DFT results

| formula | space group | method | result |
|---|---|---|---|
| lanthanum iridium copper phosphide (La2Ir4CuP3) | P-4m2, No. 115 | DFT (r2SCAN) | lattice constant a 4.143 Å; lattice constant c 9.887 Å |
| barium calcium tin telluride (Ba2CaSnTe4) | P2/m, No. 10 | hybrid DFT (HSE06) | lattice constant a 8.225 Å; lattice constant b 4.740 Å; lattice constant c 8.240 Å; density 5.171 g/cm³; mean distance to the nearest neighbour 3.305 Å; mean distance from Sn to its 6 nearest neighbours 3.255 Å |